Cu6 O8 Th1 (space group Fm-3m, #225)
functional: r2SCAN+U
shear modulus: 41 GPa
Young's modulus: 113 GPa

Ir1 O6 V2 (space group P2_1/c, #14)
functional: r2SCAN meta-GGA
shear modulus: 95 GPa
Young's modulus: 248 GPa

MgNb2O4 (space group Pnnm)
functional: MPB, on r2SCAN+rVV10 with the gap of HSE06
least pitch of two waveguides at 633 nm: 444 nm

Be5 Te6 Zn1 (space group P3m1, #156)
functional: r2SCAN meta-GGA
volume: 24 Å³/atom

MgNiO2 (space group P4/mmm)
functional: r2SCAN+U
lowest optical vibration at Γ: 228 cm⁻¹

K12 Pr10 S20 Se3 (space group P2, #3), gap: HSE06, wavelength: 589, thickness: 500
functional: r2SCAN+rVV10 with independent particles and HSE06's gap, where absorption reaches 1 per μm
remark: by direct transitions alone, 0.30 eV above the indirect gap
photon energy at which absorption reaches 1 per μm: 1.94 eV

C1 In2 S2 Ta2 (space group R-3m, #166)
functional: vdW-DF3-opt2
formation energy: -0.7 eV/atom

Hf2TiIr3Bi2Sb (space group I-4m2)
functional: r2SCAN meta-GGA
formation energy: -0.8 eV/atom

C1 Hf2 N1 (space group I4_1/amd, #141)
functional: r2SCAN, from the Fermi surface
mean plasma frequency: 6.24 eV

O5 Si1 V2 (space group Fddd, #70), temperature: 600
functional: Boltzmann equation in the hybrid HSE06
mean width of the phonons, as a share of their frequency, at 600 K by the Boltzmann equation in HSE06: 2.92 %
share of the lattice thermal conductivity that is tunnelling between modes at 600 K by the Boltzmann equation in HSE06: 14.88 %

Al4 As2 Ge1 Se1 (space group P-42m, #111)
functional: r2SCAN meta-GGA
formation energy: -0.5 eV/atom

Li1 O4 Ru2 (space group Fd-3m, #227)
functional: r2SCAN meta-GGA
formation energy: -1.3 eV/atom

Fe1 Mn1 Si2(101) (space group P2_1, #4)
functional: r2SCAN meta-GGA
surface energy: 1.8 J/m2

Ac1 Sb1 (space group Fm-3m, #225)
functional: r2SCAN+rVV10
magnetic moment: 0.0 μB/atom

Al2 B3 Lu3 O12 (space group Ia-3d, #230)
functional: r2SCAN meta-GGA
magnetic moment: 0.0 μB/atom

C1 Hf1 N1 Sc1 (space group P4/mmm, #123)
functional: r2SCAN, with independent particles
film's extinction coefficient k at 248 nm: 1.39
film's refractive index n at 248 nm: 2.54

ScNbB4 (space group P6/mmm), spin-orbit: if heavy
functional: r2SCAN meta-GGA
phonon-limited resistivity at 300 K along the best direction in r2SCAN, with any correction for spin-orbit coupling: 6.90 μΩ cm
ratio of the highest to the lowest resistivity by direction in r2SCAN, with any correction for spin-orbit coupling: 1.76
phonon-limited resistivity at 77 K by Ziman's formula in r2SCAN, with any correction for spin-orbit coupling: 0.35 μΩ cm
rise of the phonon-limited resistivity with temperature at 300 K in r2SCAN, with any correction for spin-orbit coupling: 0.525 % per K
Drude lifetime of the electrons at 300 K in r2SCAN, with any correction for spin-orbit coupling: 31.0 fs
plasma energy in r2SCAN, with any correction for spin-orbit coupling: 4.43 eV

Cs2 Cu1 Te4 Tl1 V1 (space group C2, #5)
functional: HSE06 hybrid DFT
computed band gap: 0.0 eV

MgNiGe (space group P4/nmm)
functional: DFT (PBEsol)
shear modulus: 37 GPa
Young's modulus: 97 GPa

Bi3 O11 Re3 (space group Pn-3, #201)
functional: r2SCAN meta-GGA
formation energy: -1.5 eV/atom

C35H4 (space group P-1, #2)
functional: r2SCAN+rVV10
volume: 8 Å³/atom

Mg3 N20 Sc1 Ti15 (space group R3m, #160)
functional: r2SCAN, for the best-conducting or the mean polarisation
remark: above a zero of ε1 at 1.73 eV that is too damped to count
energy of the lowest plasmon for the best-conducting or the mean polarisation: 12.36 eV

Fe5 Pd7 Se8 (space group Pm, #6)
functional: r2SCAN meta-GGA
bulk modulus: 92 GPa

Se1 Sn2 Te1 (space group P2_1, #4)
functional: HSE06 hybrid DFT
computed least direct gap: 1.05 eV

Hg2 Ni3 O8 (space group C2/m, #12)
functional: r2SCAN+U
density: 8.10 g/cm³
energy above competing phases: 94 meV/atom

Al1 Cr1 O3 (space group R3c, #161), temperature: 600, mass of: Al, mass: 52.0
functional: Boltzmann equation in r2SCAN+U, with Al's mass set to 52
mean width of the phonons, as a share of their frequency, at 600 K by the Boltzmann equation in r2SCAN+U, with one element's mass changed: 1.86 %
share of the lattice thermal conductivity that is tunnelling between modes at 600 K by the Boltzmann equation in r2SCAN+U, with one element's mass changed: 4.45 %
share of the heat-carrying phonons' scattering that is by four-phonon collisions at 600 K by the Boltzmann equation in r2SCAN+U, with one element's mass changed: 5.8 %
free path beyond which half of the heat is carried at 600 K by the Boltzmann equation in r2SCAN+U, with one element's mass changed: 29.0 nm

Hf1 Se4 Zn2 (space group I-4, #82)
functional: r2SCAN meta-GGA
electronic permittivity by r2SCAN: 6.34

Cd1 Se4 Zn3(210) (space group C2, #5)
functional: r2SCAN+rVV10
surface energy: 0.5 J/m2

F1 N1 Sn2 Sr6 (space group Fm-3m, #225)
functional: r2SCAN+rVV10
density: 4.72 g/cm³
energy above competing phases: -46 meV/atom
cohesive energy: 3.81 eV/atom

nickel orthotitanate (space group Fd-3m, #227), temperature: 300
functional: Boltzmann equation in r2SCAN+U+rVV10
remark: without scattering by spins
mean lattice thermal conductivity in r2SCAN+U with dispersion forces at 300 K: 25.6 W/(m K)
lattice thermal conductivity in its worst direction at 300 K by the Boltzmann equation in r2SCAN+U: 25.59 W/(m K)
ratio of the best direction's lattice thermal conductivity to the worst's at 300 K by the Boltzmann equation in r2SCAN+U: 1.00

Cu1 S1 Tl1 (space group P4/nmm, #129)
functional: r2SCAN+rVV10
density: 8.11 g/cm³
energy above competing phases: 19 meV/atom
cohesive energy: 3.52 eV/atom

magnesium polonide (space group P6_3/mmc, #194), temperature: 900, bands: hse06, carriers: electrons, doping: 19
functional: phonons at Γ and the response to a field (r2SCAN+rVV10)
static permittivity, as AMSET was given it: 24.4
polar phonon's effective energy: 27 meV